DFT results

Compound; Symmetry; Functional; Result
Hf2ZrN2; R-3m; DFT-r2SCAN; ρλ along the worst axis 25.3 ×10⁻¹⁶ Ω m²
Ni5GeTe2; I4/mmm; r²SCAN+rVV10; ρλ along the worst axis 146 ×10⁻¹⁶ Ω m²
HoNi2B2C; I4/mmm; DFT-r2SCAN; ρλ along the worst axis 11.4 ×10⁻¹⁶ Ω m²
La2Sc2Mg15; R-3m; DFT-r2SCAN; "ρλ along the worst axis 27.7 ×10⁻¹⁶ Ω m²; degree of spin polarization of the current -13 %"
Ti2Pt4Cu3; C2/m; DFT-r2SCAN; ρλ along the worst axis 24.3 ×10⁻¹⁶ Ω m²
Sr2AuSi; P2_1/m; DFT-r2SCAN; ρλ along the worst axis 53.3 ×10⁻¹⁶ Ω m²
SrMg2In2; P4/nmm; DFT-r2SCAN; ρλ along the worst axis 28.6 ×10⁻¹⁶ Ω m²
Y3MgAg4; P4/mmm; DFT-r2SCAN; ρλ along the worst axis 13.1 ×10⁻¹⁶ Ω m²
BaPtIn; C2/m; DFT-r2SCAN; ρλ along the worst axis 55.6 ×10⁻¹⁶ Ω m²
ZrTi2Ni2Pd2As4; Pm; DFT-r2SCAN; ρλ along the worst axis 236 ×10⁻¹⁶ Ω m²
ZrCo2Ga3; P6/mmm; DFT-r2SCAN; ρλ along the worst axis 44.5 ×10⁻¹⁶ Ω m²
Fe2ZrIn; Pmma; DFT-r2SCAN; ρλ along the worst axis 88.4 ×10⁻¹⁶ Ω m²
Pt3Ga; P4/mbm; DFT-r2SCAN; ρλ along the worst axis 18.6 ×10⁻¹⁶ Ω m²
Ca3Pd5Al2; P4/mbm; DFT-r2SCAN; ρλ along the worst axis 17.1 ×10⁻¹⁶ Ω m²
Sc8RhIn3; P6_3mc; DFT-r2SCAN; ρλ along the worst axis 162 ×10⁻¹⁶ Ω m²
Ca6Cu2Au; Immm; DFT-r2SCAN; ρλ along the worst axis 27.4 ×10⁻¹⁶ Ω m²